When [Hg(C$_{3}$H$_{4}$N$_{2}$)(H$_{2}$O)$_{5}$]²⁺(aq) (distorted octahedral, singlet, ligand bound by 1 ring N, protonated at ring N; ligand, in any protonation state: pyrazole) is calculated with ωB97M-V/SMD//B3LYP-D4 with no outer waters, the intrinsic atomic orbital (IAO) charge of the Hg atom is 1.49 e, the intrinsic atomic orbital charge on the pyrazole ligand is 0.18 e, the average intrinsic atomic orbital (IAO) charge per coordinated water molecule is 0.07 e and the IAO partial charge of the most positively charged hydrogen atom is 0.441 e. When Sn_W in free-standing monolayer 2H-WS$_{2}$ is calculated with DFT-HSE06 (remark: such sites, shapes and spins missed their lab check), the shortest Sn–S bond length, charge state +1 is 2.52 angstrom, the Bader partial charge on the Sn atom, cell charge +1 is 1.64 e, the shortest Sn–S bond length, charge state 0 is 2.50 angstrom, the Bader partial charge on the Sn atom, cell charge 0 is 1.66 e, the μ$_{spin}$, net, at charge -1 is 1 μB and the shortest Sn–S bond length, charge state -1 is 2.47 angstrom. When the band of the O-H stretch of OH bonded to Ru and Si (one mode per cell) at the reacting site after the step O-H* + Ru(EtCp)(dmpd) → O-Ru(EtCp)* + Hdmpd (dmpd = 2,4-dimethylpentadienyl) on (101) surface of α-cristobalite SiO$_{2}$ with 4.9 Q³ silanols/nm² (supercell cross-section 1.6 nm²) is calculated with rev-vdW-DF2 (remark: not checked against measurements; the product may have lower forms), the I$_{IR}$ per cell (E ⊥ surface) is 6.4 km/mol. We ran HSE06 on r²SCAN geometries on an O atom (bonded to 3 In; 3.85 Å from the defect) at interstitial H (charge -1; as a hydroxyl; nearest metals Zn at 2.5 Å, Zn at 2.6 Å, Ga at 2.7 Å, In at 2.8 Å and Ga at 3.0 Å) in amorphous In-Ga-Zn-O (In:Ga:Zn = 2:1:1) (remark: such values missed their lab check; a learned potential made the glass; the structure isn't a minimum in HSE06; metals trap two of the electrons, and in HSE06 such forms are almost never as stable as charge +1; includes a lasting rearrangement of the glass) and found that its ¹⁷O quadrupole coupling C_Q (eQV_zz/h) is 5.99 MHz. We ran r²SCAN+rVV10 on barium-doped ZrO$_{2}$ in the polar Pca2_1 phase, Ba on 3.12% of cation sites with compensating V_O on 1.56% of O sites ((001) film, -1% biaxial strain, Zr$_{31}$BaO$_{63}$ SQS cell, single domain, axis 1 = long axis, axis 3 ∥ P (fluorite reference)) (remark: not checked against measurements) and found that its d33,f (clamped film, out-of-plane) is -3.69 pm/V. When the reaction RuO4 → RuO4 (which only trades O with the surface, and is left with no bond to it) on native oxide of tungsten, modeled as amorphous WO$_{3}$ with 4.1 OH per nm² (simulation cell cross-section 1.46 nm²) is calculated with HSE06-D3(BJ)//r²SCAN+rVV10 (remark: r2SCAN+rVV10 missed its lab check on barriers; one patch of a glass that a learned potential made; the saddle covers only part of the step; the saddle may be that of another motion), the barrier height measured from the adsorbed state is 1.26 eV and the ΔE‡ relative to the separated reactants is 0.68 eV. We ran HISS on interstitial H near the interface of SiO2 on the polar faces of GaN (3.4 Å into the amorphous SiO2 from interface 2, the N face, (000-1), of GaN against SiO2, bonded to 1 O at charge +1, bonded to 1 Ga at charge -1, Fermi level at the VBM of GaN, against H2 molecules) (remark: one site in one model; includes a wider rearrangement of the stack; not checked against measurements) and found that its defect formation energy in charge state -1 is 3.76 eV. We ran TASK on r²SCAN geometries on SnO2 (P42/mnm) with Ge on 2.08% of the Sn sites (5.7×10²⁰ cm⁻³) (periodic array of neutral dopants, at the undoped r2SCAN lattice, no spin-orbit coupling) (remark: not checked against measurements) and found that its number of free carriers per dopant atom in the host bands is 0.00. When sphalerite-structure Al$_{0.75}$Sc$_{0.25}$N:Lu (12.5 at.% of cations) (zero external stress, random alloy modelled by one Al$_{30}$Sc$_{12}$Lu$_{6}$N$_{48}$ SQS) is calculated with r²SCAN+rVV10, the effective coordination number around Al is 4.0, the average bond length l$_{av}$ of Al is 1.917 angstrom, the effective coordination number around Sc is 4.0, the average bond length l$_{av}$ of Sc is 2.077 angstrom, the effective coordination number around Lu is 4.0 and the average bond length l$_{av}$ of Lu is 2.154 angstrom. When C on Al's site next to a vacancy of O in α-Al2O3 (space group R-3c) (charge 0, spin 1/2, about C1 symmetry, nucleus: O with 1 C at 1.47 Å and 3 Al at 1.94 to 2.13 Å, 1.47 Å from the atom with the most spin) is calculated with DD-PBE0 on HSE06 geometries (remark: this charge is never the stable one), the isotropic ¹⁷O hyperfine constant A$_{iso}$ is -9.80 MHz, the uniaxial hyperfine constant b of the oxygen-17 nucleus (A∥ = a + 2b) is -8.06 MHz, the ¹⁷O nuclear quadrupole coupling e²Qq/h is -8.80 MHz and the atomic spin population (Voronoi partitioning) is 0.041 electrons. We ran DFT-r2SCAN on a free-standing 0.77 nm thick (100) film of NiSi (space group Pnma) (12 atomic layers, both faces Si-terminated and cut 0.87 Å above the next Ni layer, with 5.4 H atoms/nm² adsorbed in an ordered layer on the top face, 300 K, current along [010]) (remark: not checked against measurements) and found that its G$_{ball}$/W (ΔE$_{F}$ = -0.2 eV) is 6.53 G₀/nm, its G$_{ball}$/W (ΔE$_{F}$ = -0.1 eV) is 6.39 G₀/nm, its G$_{ball}$/W (ΔE$_{F}$ = +0.1 eV) is 5.26 G₀/nm and its G$_{ball}$/W (ΔE$_{F}$ = +0.2 eV) is 4.00 G₀/nm. We ran optB88-vdW//r²SCAN+rVV10 on the reaction [C2H5O]* + RuCp2 → C5H5* + [C2H5O]Ru(C5H5) (RuCp2 = bis(cyclopentadienyl)ruthenium) at a full inhibitor layer of ethanol (bound by EtOH → C2H5O* + ½ H2; 4.7 per nm²) on clean Cu(111) surface (simulation cell cross-section 1.48 nm²) (remark: not checked against measurements) and found that its energy of the separated products relative to the separated reactants is 2.15 eV. We ran RPBE//r²SCAN+rVV10 on the removal of one surface atom as AuBr3(g) on initially bare Au(100), after adsorbing 5.9 Br per nm² (1.34 nm² cell) (remark: not checked against measurements; an upper bound) and found that its removal energy at the easiest site found, with any ligands taken from the surface is 1.93 eV. When W$_{3}$NiB$_{3}$ (space group Cmcm, #63) (r2SCAN-optimized geometry with lattice parameters a < b < c) is calculated with DFT-PBEsol, the resistivity–mean free path product for transport along a, constant-λ approximation is 15.8 ×10⁻¹⁶ Ω m², the (ρ₀λ)_b, constant mean free path is 13.1 ×10⁻¹⁶ Ω m², the ρ₀λ product along c (constant mean free path approximation) is 15.0 ×10⁻¹⁶ Ω m² and the ρλ (constant λ, from direction-averaged σ) is 14.5 ×10⁻¹⁶ Ω m². When the gas-phase dissociative ionization e⁻ + GaCl2(OH) → GaCl2⁺ + OH + 2 e⁻ is calculated with ωB97M-V//ωB97X-D3(BJ) (remark: not checked against measurements), the thermochemical onset at 0 K is 12.31 eV. We ran r²SCAN+rVV10 on HI on a clean germanium (100) surface, p(2×2) reconstruction with asymmetric (buckled) dimers (coverage 0.78 per nm², reacted: split into I (on Ge) and H (on Ge), 1 I-H bond opened) and found that its QTAIM net charge on the adsorbate's original atoms is -0.66 e and its change in vacuum level on adsorption is 0.21 eV.